| Crystal | Space group | Functional | a [Å] | c lattice constant [Å] | Density ρ [g/cm³] | Mean distance to the closest neighbouring atom [Å] | Minimum interatomic distance [Å] |
|---|---|---|---|---|---|---|---|
| MgZnO2 | I4_1/amd, tetragonal | PBEsol | 4.236 | 8.514 | 5.291 | 2.101 | 2.095 |